DFT results

compound & symmetry & case & expt. & method & remark & result \\
\hline
rutile GeO$_{2}$ & - & initial symmetry Pnnm & C33 599.4 GPa (rutile structure, 298 K), C44 161.5 GPa (rutile structure, 298 K), Poisson's ratio 0.256 (rutile, 293 K, Hill average of single-crystal elastic constants, ultrasonic pulse), longitudinal speed of sound 8.56 km/s (rutile, 293 K, Hill average of single-crystal elastic constants, ultrasonic pulse), transverse speed of sound 4.902 km/s (rutile, 293 K, Hill average of single-crystal elastic constants, ultrasonic pulse) & PBEsol & - & c$_{33}$ 534.4 GPa; c$_{44}$ 140.9 GPa; relative energy (rutile phase = 0) 0.000 meV atom⁻¹; Poisson's ratio from the Hill-averaged bulk and shear moduli 0.260; v$_{L}$ (polycrystal) 8.112 km/s; isotropic aggregate V$_{S}$ 4.623 km/s \\
rhombohedral Sb & R-3m & - & - & PBEsol & doubtful & Drude ħω_p (rms average over x, y and z) 2.457 eV; ab-plane unscreened plasma frequency 2.656 eV; ρ$_{0λ}$ averaged over transport directions 73.12 10⁻¹⁶ Ω m²; ρλ figure of merit for basal-plane transport 65.58 10⁻¹⁶ Ω m² \\
ordered Cs$_{0.25}$Na$_{0.75}$F & Pm$\bar{3}$m & - & - & PBEsol & - & Θ$_{D}$ (elastic) 294.0 K \\
gamma-VH2 & Fm-3m & -0.5% biaxial strain in the (001) plane & - & PBE & - & ρλ figure of merit for basal-plane transport 7.245 10⁻¹⁶ Ω m²; (ρλ)_c 7.031 10⁻¹⁶ Ω m²; strain energy E$_{s}$ 0.385 meV atom⁻¹; average in-plane stress (σ$_{xx}$ + σ$_{yy}$)/2 (tensile > 0) -1.618 GPa \\